DFT results

the reaction Ti(CH3CH(CH3)O)3(NH2)* → Ti(CH3CH(CH3)O)2(NH2)* + CH3CH(CH3)O* on N/Ti-terminated TiN(100) by harmonic transition-state theory on r2SCAN+rVV10//rev-vdW-DF2 (remark: the same calculation in rev-vdW-DF2 missed its lab check on barriers) → base-10 logarithm of the forward reaction rate constant in s⁻¹ at 200 °C -5.6, base-10 logarithm of the forward reaction rate constant in s⁻¹ at 300 °C -2.3, base-10 logarithm of the forward reaction rate constant in s⁻¹ at 400 °C 0.0, 300 °C reverse rate constant per site at unit coverages, log10(k/s⁻¹) 8.1